First-principles data

HSE06 with spin–orbit coupling gives conduction-band electrons in stetindite (cerium(IV) silicate) (remark: The electrons are so heavy that they may hop rather than move in bands, which the calculation assumes) a Seebeck coefficient at 900 K (doping 1e+18 per cm³) of -919 μV/K, a Seebeck coefficient at 900 K (doping 1e+19 per cm³) of -720 μV/K, a Seebeck coefficient at 900 K (doping 1e+20 per cm³) of -522 μV/K and a Seebeck coefficient at 900 K (doping 1e+21 per cm³) of -323 μV/K.
r2SCAN with spin–orbit coupling predicts that p-type carriers in ScSnSe₃ (Cmc2₁, orthorhombic) (remark: The undoped crystal's own electrons and holes change the coefficient by 10 μV/K or more up to 10²¹ per cm³ at 300 K, up to 10²¹ at 600 K and up to 10²¹ at 900 K, and the second set's often at heavier doping and lower temperature too. Those values, of which some even have their sign reversed, hang on the overlap, and on giving electrons and holes the same relaxation time. r2SCAN can close a real gap. HSE06 gives these bands no gap) has a Seebeck coefficient at 900 K (doping 1e+21 per cm³) of -4 μV/K.
HSE06 with spin–orbit coupling predicts that conduction-band electrons in Ag₄P₂S₇ (C2/c, monoclinic) has a Seebeck coefficient at 900 K (doping 1e+21 per cm³) of -110 μV/K.
HSE06 with spin–orbit coupling gives p-type carriers in SrPd₃O₄ (Pm3̄n, cubic) a Seebeck coefficient at 900 K (doping 1e+18 per cm³) of -48 μV/K, a Seebeck coefficient at 900 K (doping 1e+19 per cm³) of -4 μV/K, a Seebeck coefficient at 900 K (doping 1e+20 per cm³) of 275 μV/K and a Seebeck coefficient at 900 K (doping 1e+21 per cm³) of 204 μV/K.
HSE06 with spin–orbit coupling gives electrons in Pb3SnTe4 (Pm-3m) a Seebeck coefficient at 900 K (doping 1e+18 per cm³) of -42 μV/K, a Seebeck coefficient at 900 K (doping 1e+19 per cm³) of -72 μV/K and a Seebeck coefficient at 900 K (doping 1e+20 per cm³) of -123 μV/K.
HSE06 with spin–orbit coupling gives p-type carriers in SnAs₄Te₇ (P3̄m1, trigonal) a Seebeck coefficient at 900 K (doping 1e+18 per cm³) of 4 μV/K.
HSE06 with spin–orbit coupling predicts that holes in Rb2SnAs2 (Ibam) has a Seebeck coefficient at 900 K (doping 1e+18 per cm³) of 727 μV/K, a Seebeck coefficient at 900 K (doping 1e+19 per cm³) of 529 μV/K, a Seebeck coefficient at 900 K (doping 1e+20 per cm³) of 334 μV/K and a Seebeck coefficient at 900 K (doping 1e+21 per cm³) of 156 μV/K.
r2SCAN with spin–orbit coupling predicts that holes in BiSbTe3 (P2/m) (remark: The undoped crystal's own electrons and holes change the coefficient by 10 μV/K or more up to 10¹⁹ per cm³ at 300 K, up to 10²⁰ at 600 K and up to 10²⁰ at 900 K, and the second set's often at heavier doping and lower temperature too. Those values hang on the gap, and on giving electrons and holes the same relaxation time. r2SCAN usually makes a gap too narrow. HSE06 gives these bands a gap of 0.12 eV) has a Seebeck coefficient at 900 K (doping 1e+21 per cm³) of 99 μV/K.
HSE06 with spin–orbit coupling predicts that conduction-band electrons in CaIrIn₄ (Pmma, orthorhombic) has a Seebeck coefficient at 900 K (doping 1e+18 per cm³) of 4 μV/K, a Seebeck coefficient at 900 K (doping 1e+19 per cm³) of 4 μV/K, a Seebeck coefficient at 900 K (doping 1e+20 per cm³) of 4 μV/K and a Seebeck coefficient at 900 K (doping 1e+21 per cm³) of 8 μV/K.
HSE06 with spin–orbit coupling predicts that p-type carriers in LaO(NO₃) (lanthanum oxynitrate) (Pcca, orthorhombic) has a Seebeck coefficient at 900 K (doping 1e+18 per cm³) of 848 μV/K, a Seebeck coefficient at 900 K (doping 1e+19 per cm³) of 649 μV/K, a Seebeck coefficient at 900 K (doping 1e+20 per cm³) of 451 μV/K and a Seebeck coefficient at 900 K (doping 1e+21 per cm³) of 251 μV/K.
r2SCAN with spin–orbit coupling gives p-type carriers in Cu₂TiS₃ (C2/m, monoclinic) (remark: The undoped crystal's own electrons and holes change the coefficient by 10 μV/K or more up to 10¹⁹ per cm³ at 600 K and up to 10²⁰ at 900 K, and the second set's often at heavier doping and lower temperature too. Those values hang on the gap, and on giving electrons and holes the same relaxation time. r2SCAN usually makes a gap too narrow) a Seebeck coefficient at 900 K (doping 1e+18 per cm³) of 25 μV/K.
HSE06 with spin–orbit coupling predicts that conduction-band electrons in LiBa₂Si₃ (Fddd, orthorhombic) has a Seebeck coefficient at 900 K (doping 1e+18 per cm³) of -58 μV/K.
r2SCAN with spin–orbit coupling gives p-type carriers in Zr₂CuGe₄ (Cmcm, orthorhombic) (remark: The undoped crystal's own electrons and holes change the coefficient by 10 μV/K or more up to 10²¹ per cm³ at 300 K, up to 10²¹ at 600 K and up to 10²¹ at 900 K, and the second set's often at heavier doping and lower temperature too. Those values hang on the overlap, and on giving electrons and holes the same relaxation time) a Seebeck coefficient at 900 K (doping 1e+18 per cm³) of 12 μV/K, a Seebeck coefficient at 900 K (doping 1e+19 per cm³) of 12 μV/K, a Seebeck coefficient at 900 K (doping 1e+20 per cm³) of 12 μV/K and a Seebeck coefficient at 900 K (doping 1e+21 per cm³) of 7 μV/K.
HSE06 with spin–orbit coupling gives conduction-band electrons in Ba₆Nb₂O₁₁ (P1, triclinic) a Seebeck coefficient at 900 K (doping 1e+18 per cm³) of -743 μV/K, a Seebeck coefficient at 900 K (doping 1e+19 per cm³) of -545 μV/K, a Seebeck coefficient at 900 K (doping 1e+20 per cm³) of -347 μV/K and a Seebeck coefficient at 900 K (doping 1e+21 per cm³) of -149 μV/K.
HSE06 with spin–orbit coupling gives conduction-band electrons in SrCu₂O₂ (I4₁/amd, tetragonal) a Seebeck coefficient at 900 K (doping 1e+18 per cm³) of -595 μV/K, a Seebeck coefficient at 900 K (doping 1e+19 per cm³) of -400 μV/K, a Seebeck coefficient at 900 K (doping 1e+20 per cm³) of -231 μV/K and a Seebeck coefficient at 900 K (doping 1e+21 per cm³) of -119 μV/K.
HSE06 with spin–orbit coupling gives p-type carriers in YMoB₄ (Pbam, orthorhombic) a Seebeck coefficient at 900 K (doping 1e+18 per cm³) of -4 μV/K.
HSE06 with spin–orbit coupling predicts that holes in SrMg5Sb4 (P-3m1) has a Seebeck coefficient at 900 K (doping 1e+18 per cm³) of 99 μV/K.
HSE06 with spin–orbit coupling gives p-type carriers in BiP₅ (P2₁/m, monoclinic) a Seebeck coefficient at 900 K (doping 1e+19 per cm³) of -4 μV/K.
HSE06 with spin–orbit coupling predicts that p-type carriers in SrB₂C₂ (I4/mcm, tetragonal) has a Seebeck coefficient at 900 K (doping 1e+18 per cm³) of 344 μV/K, a Seebeck coefficient at 900 K (doping 1e+19 per cm³) of 513 μV/K, a Seebeck coefficient at 900 K (doping 1e+20 per cm³) of 328 μV/K and a Seebeck coefficient at 900 K (doping 1e+21 per cm³) of 156 μV/K.
r2SCAN with spin–orbit coupling predicts that p-type carriers in BiCuOTe (bismuth copper oxytelluride) (P4/nmm, tetragonal) (remark: The undoped crystal's own electrons and holes change the coefficient by 10 μV/K or more up to 10²⁰ per cm³ at 300 K, up to 10²⁰ at 600 K and up to 10²¹ at 900 K, and the second set's often at heavier doping and lower temperature too. Those values, of which some even have their sign reversed, hang on the overlap, and on giving electrons and holes the same relaxation time. r2SCAN can close a real gap. HSE06 gives these bands a gap of 0.20 eV) has a Seebeck coefficient at 900 K (doping 1e+20 per cm³) of 8 μV/K.
HSE06 with spin–orbit coupling predicts that holes in LuYO2(O2) (Cm) has a Seebeck coefficient at 900 K (doping 1e+18 per cm³) of 841 μV/K, a Seebeck coefficient at 900 K (doping 1e+19 per cm³) of 642 μV/K, a Seebeck coefficient at 900 K (doping 1e+20 per cm³) of 445 μV/K and a Seebeck coefficient at 900 K (doping 1e+21 per cm³) of 253 μV/K.
r2SCAN with spin–orbit coupling gives electrons in Bi3AsS3 (P21/m) (remark: The undoped crystal's own electrons and holes change the coefficient by 10 μV/K or more up to 10¹⁹ per cm³ at 300 K, up to 10¹⁹ at 600 K and up to 10²⁰ at 900 K, and the second set's often at heavier doping and lower temperature too. Those values, of which some even have their sign reversed, hang on the gap, and on giving electrons and holes the same relaxation time. r2SCAN usually makes a gap too narrow. HSE06 gives these bands a gap of 0.05 eV) a Seebeck coefficient at 900 K (doping 1e+18 per cm³) of 5 μV/K and a Seebeck coefficient at 900 K (doping 1e+19 per cm³) of -16 μV/K.
HSE06 with spin–orbit coupling predicts that p-type carriers in BiScS₃ (R3c, rhombohedral) has a Seebeck coefficient at 900 K (doping 1e+18 per cm³) of 724 μV/K, a Seebeck coefficient at 900 K (doping 1e+19 per cm³) of 526 μV/K, a Seebeck coefficient at 900 K (doping 1e+20 per cm³) of 329 μV/K and a Seebeck coefficient at 900 K (doping 1e+21 per cm³) of 145 μV/K.
r2SCAN with spin–orbit coupling predicts that p-type carriers in Sb₂TeSe₂ (R3̄m, rhombohedral) (remark: The undoped crystal's own electrons and holes change the coefficient by 10 μV/K or more up to 10¹⁹ per cm³ at 600 K and up to 10²⁰ at 900 K, and the second set's often at heavier doping and lower temperature too. Those values, of which some even have their sign reversed, hang on the gap, and on giving electrons and holes the same relaxation time. r2SCAN usually makes a gap too narrow. HSE06 gives these bands a gap of 0.50 eV) has a Seebeck coefficient at 900 K (doping 1e+18 per cm³) of -9 μV/K and a Seebeck coefficient at 900 K (doping 1e+19 per cm³) of 162 μV/K.